Calculated properties

According to TASK, epsilon-Fe2N-type tungsten hemicarbide (+1.6% uniaxial strain along [0001]) has a density of states within about 0.2 eV of the Fermi level of 0.532 states/eV per atom. According to rSCAN, TaPd₆Bi (P4/mmm, #123) has a density of states within about 0.2 eV of the Fermi level of 0.621 states/eV per atom. At the optB88-vdW level, AgIrCu₂Al₂ (Fmm2, #42) shows a density of states within about 0.2 eV of the Fermi level of 0.310 states/eV per atom. According to DFT-PBEsol, Sc4P3S (Cmmm) (+1.6% biaxial strain in the (100) plane, other dimensions held) has a density of states within about 0.2 eV of the Fermi level of 0.222 states/eV per atom, an energy relative to the unstrained cell of 6.789 meV/atom and a mean in-plane stress, positive in tension of 3.800 GPa.